Computed values

crystal; case; method; remark; result
wz-GaN with a cation-site Sc concentration of 20.8%; σ = 0, monodomain, single SQS configuration, Ga38Sc10N48; LDA; not checked against measurements; "piezoelectric stress coefficient e33 1.37 C m⁻²; piezoelectric stress coefficient e31 -0.53 C m⁻²; piezoelectric stress coefficient e15 -0.31 C m⁻²; thin-film piezoelectric stress constant e31,f (clamped) -1.09 C m⁻²"
(Cl_S–V_S) pair, both in one S plane, in free-standing trigonal-prismatic (2H) monolayer MoS2; -; dielectric-dependent range-separated hybrid r2SCAN; such values missed their lab check; "(1+/0) donor level above the valence band 1.11 eV; (1+/0) donor level below the conduction band 1.65 eV; (+1/0) transition level referenced to vacuum -5.55 eV; (0/1-) acceptor level above the valence band 2.22 eV; (0/1-) acceptor level below the conduction band 0.53 eV; (0/-1) transition level referenced to vacuum -4.43 eV"
pristine (-111) facet of m-HfO2; "surface O atom (bonded to H and 2 Hf; 0.1 Å above the adsorbate-free surface's top heavy atom) beside reacted hexafluoroacetylacetone (enol) (split into C5HF6O2 (on Hf) and H (on O)), surface coverage 0.76 nm⁻²"; PBEsol ΔSCF on r2SCAN+rVV10 geometries; "its lab check passed, but had no case like this; other products may be lower"; "binding energy Eb of the oxygen 1s level with respect to the vacuum level of the surface without adsorbates (calibrated to one measured line) 537.12 eV; O 1s chemical shift referenced to the substrate's own O 1s line 1.47 eV"
clean (110) facet of Mo; reaction acetone → C3H5O* + H* (by C-H scission), A = 1.12 nm² per cell; rev-vdW-DF2//r2SCAN+rVV10; "r2SCAN+rVV10 missed its lab check on barriers; the adsorbed molecule has a nearly broken bond"; activation barrier relative to the adsorbed state 0.42 eV